HSE06 run on CdBi2PbO6 in R3, H substituting for O (site 1 of 2), 1 in 24 finished: mean distance from the doped site to its 4 nearest neighbours = 2.421 Å
PET-MAD-S 1.6 (machine-learned potential) run on Y8Ge3TeSe4 in #166, Br_Se center (site 1 of 2), 1 in 8 finished: substitution energy = 1.67 eV
PBEsol run on ScZrAl in I4mm finished: density of states within about 0.2 eV of the Fermi level = 0.777 states/eV per atom, mean Fermi velocity = 3.339 10⁵ m/s, shear modulus (Hill average) = 46.54 GPa, Young's modulus (Hill average) = 118.8 GPa, elastic constant C11 = 147.8 GPa, elastic constant C12 = 35.03 GPa
WC run on CuPt2Ti in #139, Ta_Ti center, 20% Ta finished: density of states within about 0.4 eV of the Fermi level = 0.401 states/eV per atom